First-principles data

Al2AsSb in P3m1, trigonal | PET-OMat-S+D3(BJ) (machine-learned potential) | elastic stiffness constant C44: 25.88 GPa
In3Ga2P4As in R3m | GFN1-xTB (tight binding) | lowest optical phonon frequency at Γ (imaginary shown as negative): 35.79 cm-1